DFT results

When an antiparallel bilayer of MgI2 in AbC CbA stacking (sites lettered from the bottom, anions in capitals) is calculated with HSE06-D3(BJ) on r²SCAN+rVV10 geometries (remark: not checked against measurements; sensitive to the layer spacing, which this method didn't relax), the relative stacking energy (AbC AcB set to zero) is 95.13 meV per unit cell. We ran rev-vdW-DF2 on a HfSSe (Se-Hf-S from the bottom) on HfSe2 bilayer midway between AbC AcB and AbC BaC stacking (site letters run upward, cations lowercase and anions uppercase, layers constrained to equal in-plane lattice constants) (remark: not checked against measurements; sensitive to the choice of valence shells) and found that its relative stacking energy (AbC AcB set to zero) is 14.41 meV per unit cell and its vdW gap d_vdW (atomic plane to atomic plane) is 3.200 Å.